Calculated properties

formula  symmetry  measured  functional  result
CoFe3Se4  No. 111  -  r2SCAN meta-GGA  calculated density 5.10 g cm⁻³; decomposition energy ΔEd (compound minus competing phases) 23 meV per atom; atomization energy per atom 3.97 eV/atom
FeO  P42/mmc  FeO (cubic, Fm-3m): cohesive energy = 4.8079 eV per atom (0 K); FeO (wüstite, Fm-3m): density = 5.7 g/cm³  r2SCAN meta-GGA  calculated density 5.20 g cm⁻³; decomposition energy ΔEd (compound minus competing phases) 176 meV per atom; atomization energy per atom 5.01 eV/atom; DOS at EF 0.34 per eV per atom